Computed values

compound	space group	system	theory	remark	isotropic ⁷³Ge hyperfine coupling a [MHz]	axial ⁷³Ge hyperfine coupling b (A∥ = a + 2b) [MHz]
diamond-cubic Ge	Fd-3m	As on Ge's site next to a vacancy of Ge, at the measured lattice, charge -2, spin 1/2, about Cs symmetry, nucleus: Ge with 4 Ge at 2.46 to 2.51 Å, 4.45 Å from the atom with the most spin, mean of 2 alike	r2SCAN on HSE06 geometries	probably depends on the cell's size; sensitive to the k-mesh; the isotropic part lacks core polarization	-7.43	-0.89
α-quartz GeO2	P3_121	Al substituting for Ge neighboring Al substituting for Ge, charge -1, spin 1/2, about C1 symmetry, nucleus: Ge with 4 O at 1.70 to 1.75 Å, 3.66 Å from the atom with the most spin	PBEsol on HSE06 geometries	the isotropic part lacks core polarization	1.76	-0.12
zinc-blende SiGe	-	Pd substituting for Si, an ordered alloy, charge +1, spin 1/2, about C3v symmetry, nucleus: Ge with 3 Si at 2.39 Å and 1 Pd at 2.43 Å, with the most spin	r2SCAN on HSE06 geometries	sensitive to the k-mesh; the isotropic part lacks core polarization	-44.2	-13.3
monoclinic ZrO2	-	Ge substituting for Zr neighboring Ga substituting for Zr, charge 0, spin 1/2, about C1 symmetry, nucleus: Ge with 6 O at 1.87 to 2.00 Å, part of the defect, 1.88 Å from the atom with the most spin	r2SCAN on HSE06 geometries	a lower, rearranged state exists; the isotropic part lacks core polarization	11.0	0.27
hexagonal La2O3	P-3m1	O self-interstitial neighboring Ge substituting for La, charge 0, spin 1/2, about C1 symmetry, nucleus: Ge with 4 O at 1.76 to 1.78 Å, part of the defect, 3.1 Å from the atom with the most spin	r2SCAN on HSE06 geometries	this charge is never the stable one; the isotropic part lacks core polarization	9.75	0.23